DFT results

According to optB88-vdW//rev-vdW-DF2, the surface reaction NH3_ads → NH2_ads + H_ads on Rh(111) with 11.9 × 10¹⁴ cm⁻² of preadsorbed F (slab cell with a surface area of 1.01 nm²) (remark: the same calculation in rev-vdW-DF2 missed its lab check on clean surfaces' barriers; any barrier to entering the layer is left out) has an E_a,app (from the gas-phase reactant) of 0.36 eV. At the r²SCAN+rVV10//rev-vdW-DF2 level, the surface reaction MoF5_ads → MoF4_ads + F_ads on Mo(110) with 10.7 × 10¹⁴ cm⁻² of preadsorbed O (slab cell with a surface area of 1.12 nm²) (remark: the same calculation in rev-vdW-DF2 missed its lab check on clean surfaces' barriers; the layer has a lower arrangement that the search missed; the barrier may be too high, as the path starts above the reactants' lowest state; the layer rearranges into a higher form than its reference, and a lower one may exist) shows an E_a,app (from the gas-phase reactant) of -1.17 eV and a transition-state energy relative to that on the clean surface, both referenced to the gas phase of 3.27 eV.